YSc4Al5 [P4/mmm], neutral Sc vacancy, site 2g at 0 0 0.21, Sc-rich by r2SCAN meta-GGA → formation energy 1.24 eV
C6H5Br3Se [C2/c], (010) surface, ending in half a plane of Br over 2 Se by r2SCAN+rVV10 → outer atoms move out from slab middle (Br) -0.15 Å